{"formula": "Ba2Cu2S3O", "sg": "Fmmm", "xc": "r²SCAN", "remark": "doubtful: the cell and its end members may not have kept one structure", "ΔE_mix vs. P4/mmm BaCuO2 and P4/mmm BaCuS2 [meV/atom]": 98.03}